Computed values

ZrB2 [P6/mmm], interstitial tungsten (W(i)) diffusion; RPBE on r2SCAN geometries (remark: not checked against measurements); E_int − E_min, with E_int for the true interstitial and E_min for the lowest-energy form, on a host site 0.31 eV